Simulation summary

crystal & space group & case & functional & remark & result \\
\hline
isolated neutral He–Ni atom pair & - & vs. E$_{cm}$, classical scattering on the repulsive part of V(r), lowest state found & scalar-relativistic PBE0 & not checked against measurements & elastic momentum-transfer cross section Q$_{m}$ at 100 eV 1.11 Å²; elastic momentum-transfer cross section Q$_{m}$ at 300 eV 0.545 Å²; elastic momentum-transfer cross section Q$_{m}$ at 1000 eV 0.222 Å²; elastic momentum-transfer cross section Q$_{m}$ at 3000 eV 0.0792 Å² \\
Ga$_{2}$O$_{3}$ in the amorphous phase & - & Ga atom (bonded to 5 O; 3.26 Å from the defect) at interstitial H (charge +1; as a hydroxyl; nearest metals Ga at 2.3 Å, Ga at 2.4 Å, Ga at 2.4 Å, Ga at 2.8 Å and Ga at 3.0 Å) & DFT-r2SCAN & such values missed their lab check; a learned potential made the glass & ⁷¹Ga quadrupolar coupling constant C_Q -12.4 MHz; η (EFG) 0.33 \\
the reaction CH3C(O)2CHC(CH2)O* → CH3C(O)2CHC(CH)O* + H* on Ru(10-11) & - & - & optB88-vdW//rev-vdW-DF2 & the same calculation in rev-vdW-DF2 missed its lab check & forward activation barrier from the adsorbed reactant 0.99 eV \\
a-MoO$_{3}$ with 4.1 OH/nm² (Mo native oxide model) & - & reaction O-H* + HfCl4 → O-HfCl3* + HCl at a full inhibitor layer of 3-hexyne (bound by hexyne + H* → C6H11*; 2.7 per nm²), less one molecule per cell,, lateral cell area 1.46 nm², under 10 Pa of gas & transition-state theory on HSE06-D3(BJ)//r²SCAN+rVV10 & not checked against measurements; a surface atom is drawn up, over an unknown barrier; from a constrained structure, not a true saddle; one patch of a glass that a learned potential made; the products lie above the transition state; with estimated vibrations & log10 of the net rate per site in s⁻¹ at 150 °C, ignoring competing reactions 3.9; log10 of the net rate per site in s⁻¹ at 250 °C, ignoring competing reactions 3.7; log10 of the net rate per site in s⁻¹ at 350 °C, ignoring competing reactions 3.5 \\
SiO$_{2}$ (amorphous, 4.1 surface OH per nm²) & - & C atom (in a molecule with no bond to the surface; bonded to O and 2 C) of intact adsorbed acetone, adsorbed at a surface density of 0.69 × 10¹⁴ per cm² & HSE06 ΔSCF on r²SCAN+rVV10 geometries & its lab check passed, but had no case like this; one small patch, and a learned potential made the glass; the surface is metastable, as it has a lower form; at best metastable, as a reacted form is lower; less sure, as electrons probably drifted into a level that the hole pulls down & C 1s XPS binding energy referred to the vacuum level of the surface before adsorption and calibrated to a single measured peak 294.43 eV \\
a-HfO$_{2}$ with an OH site density of 6.7 sites/nm² & - & reaction TiCl4 → TiCl3* + Cl*, 1.19 nm² surface unit cell & optB88-vdW//r²SCAN+rVV10 & r2SCAN+rVV10 missed its lab check on barriers; a lower path may exist; a proton moves first, over the path's highest saddle; includes a surface proton's move; one patch of a glass that a learned potential made; other bonds change too; the adsorbed molecule has a nearly broken bond & ΔE‡ (from the adsorbed state) 0.58 eV \\
OsAl & Pm$\bar{3}$m, no. 221 & bound N–vacancy pair, with the vacancy on the Al site, & PBEsol on rescaled r²SCAN geometries & not checked against measurements; the lone vacancy reconstructs, with one Os atom moved from its own site to a site of Al & log10 of the vacancy-to-host-atom ratio at which half of the nitrogen is trapped at 100 °C -10.2; log10 of the vacancy-to-host-atom ratio at which half of the nitrogen is trapped at 400 °C -5.8; log10 of the vacancy-to-host-atom ratio at which half of the nitrogen is trapped at 800 °C -3.7 \\
a-InGaZnO (In:Ga:Zn = 3:1:1) & - & Zn atom (neighbours O at 1.96, 1.99, 2.01 and 2.38 Å; H at 1.66 Å; nearest metal Ga at 2.94 Å; 1.66 Å from the defect) at an O vacancy holding one H (charge -1; as H on metal; the missing O was bonded to 2 In and 2 Zn; nearest metals Zn at 2.0 Å, In at 2.3 Å, In at 2.4 Å, Ga at 2.5 Å and Zn at 2.6 Å) & LAK ΔSCF on r²SCAN geometries & not checked against measurements; a learned potential made the glass; it may ionize in a larger cell; metals trap two of the electrons, and in HSE06 such forms are almost never as stable as charge +1; without the cell's charged background, about 0.2 eV higher per unit of positive charge & core-electron binding energy shift ΔCEBE of Zn 2p from the Zn mean in the defect-free film -0.06 eV \\
germanium impurity diffusion along the Σ7 [$\bar{1}$11](321) STGB of FCC gold & - & - & DFT-r2SCAN & this method missed its lab check & segregation energy from the Au lattice interior, most stable bulk site as reference (negative = stable segregation) -0.59 eV \\
gallium monoarsenide & F$\bar{4}$3m, no. 216 & H_i at the Ga-terminated core of the 90° Shockley partial, Burgers vector 1/6⟨112⟩, line along ⟨110⟩, glide plane (111), core structure: glide set, with the double-period reconstruction, one defect per 16.0 Å of line & DFT-r2SCAN & this method missed its lab check in Si; includes the potential of a charged line, which depends on the cell & binding energy to the dislocation (positive = attractive) at a Fermi level 0.21 eV above the VBM 1.54 eV; binding energy to the dislocation (positive = attractive) at a Fermi level 0.82 eV above the VBM 1.30 eV \\
near-surface C out-diffusion in Pd(100) & - & 1.6 at./nm² of C, subsurface-to-surface migration between the most stable sites, starting depth up to 2.15 Å & RPBE on rescaled rev-vdW-DF2 geometries & - & effective barrier for the overall process, ZPE not included 0.84 eV \\
bare Mo(110) & - & MoO2Cl2 adsorbed on a full inhibitor layer of C6H6 (bound by C6H6 → C6H5* + ½ H2; 2.6 per nm²), less one molecule per cell,, 1.54 nm² cell, gas at 10 Pa & transition-state theory on r²SCAN+rVV10 & not checked against measurements; with estimated vibrations & log10 θ$_{eq}$ of the intact molecule at 400 °C, neglecting reactions 0.0 \\
MoCo$_{2}$B$_{4}$ & Immm, no. 71 & cell setting with a < b < c & r²SCAN + Boltzmann transport with electron-phonon scattering & this method missed its lab check & electrical resistivity due to phonon scattering at 295 K, current along a 10.8 uOhm cm; phonon-limited electrical resistivity along b at 295 K 8.84 uOhm cm; electrical resistivity due to phonon scattering at 295 K, current along c 14.7 uOhm cm; 295 K lattice-scattering resistivity ρ$_{ph}$ (harmonic mean over the three principal axes) 11.0 uOhm cm; electron mean free path at 295 K, ρλ/ρ$_{ph}$ 13.5 nm \\
amorphous Al2O3 with 7.2 OH per nm² & - & reaction PH3 → PH2* + H*, 1.11 nm² cell & r²SCAN+rVV10 & not checked against measurements; one patch of a glass that a learned potential made; the slab has a lower form & energy of the adsorbed products relative to the separated reactants, with surface annealing 1.32 eV \\
H-terminated Si(110) (apart from the reaction site) & - & band of the Si-H stretch of SiH3 bonded to Si (3 modes per cell) at the reacting site after the step SiH4(g) → SiH3* + H* (at two bonded surface atoms (bare Si and bare Si)), 1.3 nm² supercell & rev-vdW-DF2 & the product may have lower forms & intensity-weighted band center in the harmonic approximation 2150 cm-1 \\
antipolar orthorhombic (Pbca) ZrO2 with La on 12.5% of the cation sites, Ge on 6.25% of the cation sites and compensating vacancies on 3.12% of the O sites & - & stress-free, one quasi-random Zr26La4Ge2O62 cell & HSE06 on r²SCAN+rVV10 geometries & not checked against measurements; the polar phase is strongly distorted; a more distorted form of the stress-free polar phase is lower; the antipolar phase is strongly distorted & energy of the highest filled state with respect to the polar Pca2_1 phase's, with the anions as the alignment reference 0.02 eV; ΔE$_{CBM}$ vs polar Pca21 phase (anion alignment) 0.10 eV \\